First-principles data

Compound, Symmetry, System, Method, Result
Sb2OSSe, C2/m, -, HSE06+D3(BJ), computed band gap 1.57 eV
BaSrPdAg, "F-43m, #216", "(110) slab, thickness t = 8.1 Å", r²SCAN, mean distance to the nearest neighbour 3.235 Å; distance between the film's outermost nuclei 5.888 Å; shortest distance between two atoms 3.030 Å